{"compound": "L12 Fe3Ga", "method": "r²SCAN", "D_calc [g/cm3]": 8.16, "decomposition energy ΔE_d (compound minus competing phases) [meV per atom]": -26, "energy of cohesion [eV/atom]": 4.33, "DOS at the Fermi level [per eV per atom]": 0.39}
{"compound": "Sc3AsS2", "space_group": "#71", "method": "r²SCAN", "D_calc [g/cm3]": 4.06, "decomposition energy ΔE_d (compound minus competing phases) [meV per atom]": 6, "DOS at the Fermi level [per eV per atom]": 0.46}
{"compound": "GdIrSi3", "space_group": "#107", "method": "r²SCAN", "D_calc [g/cm3]": 8.38, "decomposition energy ΔE_d (compound minus competing phases) [meV per atom]": -21, "energy of cohesion [eV/atom]": 5.85, "DOS at the Fermi level [per eV per atom]": 0.27}
{"compound": "ZnBeGe2N4", "space_group": "#7", "method": "r²SCAN", "D_calc [g/cm3]": 5.59, "decomposition energy ΔE_d (compound minus competing phases) [meV per atom]": 23, "energy of cohesion [eV/atom]": 4.55}
{"compound": "AgIn3As2Te2", "space_group": "#115", "method": "r²SCAN", "D_calc [g/cm3]": 5.71, "decomposition energy ΔE_d (compound minus competing phases) [meV per atom]": 11, "energy of cohesion [eV/atom]": 2.91, "DOS at the Fermi level [per eV per atom]": 0.00}
{"compound": "Sn(SCN)2", "space_group": "#2", "method": "r²SCAN+rVV10", "D_calc [g/cm3]": 2.87, "decomposition energy ΔE_d (compound minus competing phases) [meV per atom]": 357, "energy of cohesion [eV/atom]": 4.81}
{"compound": "Y3Ru", "space_group": "#62", "method": "r²SCAN", "D_calc [g/cm3]": 5.68, "decomposition energy ΔE_d (compound minus competing phases) [meV per atom]": -11, "energy of cohesion [eV/atom]": 4.96, "DOS at the Fermi level [per eV per atom]": 0.66}
{"compound": "Co4Pt5", "space_group": "#139", "method": "r²SCAN", "D_calc [g/cm3]": 16.41, "decomposition energy ΔE_d (compound minus competing phases) [meV per atom]": 38, "energy of cohesion [eV/atom]": 5.33, "DOS at the Fermi level [per eV per atom]": 0.55}
{"compound": "cubic CdO2", "space_group": "Pa-3", "method": "r²SCAN", "D_calc [g/cm3]": 6.39, "decomposition energy ΔE_d (compound minus competing phases) [meV per atom]": 177, "energy of cohesion [eV/atom]": 2.92}
{"compound": "Ho3SiS2", "space_group": "#71", "method": "r²SCAN", "D_calc [g/cm3]": 7.39, "decomposition energy ΔE_d (compound minus competing phases) [meV per atom]": -4, "DOS at the Fermi level [per eV per atom]": 0.25}
{"compound": "NaMg4Ag5", "space_group": "P4/mmm", "method": "r²SCAN", "D_calc [g/cm3]": 5.82, "decomposition energy ΔE_d (compound minus competing phases) [meV per atom]": 33, "energy of cohesion [eV/atom]": 2.37, "DOS at the Fermi level [per eV per atom]": 0.29}
{"compound": "Ag2InGaSe4", "space_group": "I-4", "method": "r²SCAN+rVV10", "D_calc [g/cm3]": 5.71, "decomposition energy ΔE_d (compound minus competing phases) [meV per atom]": 1, "energy of cohesion [eV/atom]": 3.36}
{"compound": "HoPt7Si2", "space_group": "#139", "method": "r²SCAN", "D_calc [g/cm3]": 16.40, "decomposition energy ΔE_d (compound minus competing phases) [meV per atom]": 1, "DOS at the Fermi level [per eV per atom]": 0.27}
{"compound": "Ag3MgF6", "space_group": "P21/c", "method": "r²SCAN", "D_calc [g/cm3]": 5.75, "decomposition energy ΔE_d (compound minus competing phases) [meV per atom]": 28, "energy of cohesion [eV/atom]": 3.55}
{"compound": "Fe4Zn", "space_group": "#87", "method": "r²SCAN", "D_calc [g/cm3]": 7.90, "decomposition energy ΔE_d (compound minus competing phases) [meV per atom]": 31, "energy of cohesion [eV/atom]": 4.00, "DOS at the Fermi level [per eV per atom]": 0.57}
{"compound": "C1b MnPtSb", "method": "r²SCAN", "D_calc [g/cm3]": 10.30, "decomposition energy ΔE_d (compound minus competing phases) [meV per atom]": -40, "energy of cohesion [eV/atom]": 4.43, "DOS at the Fermi level [per eV per atom]": 0.30, "experiment": "density 10.38 g/cm³ (C1b, slowly cooled from 850 C, ordered)"}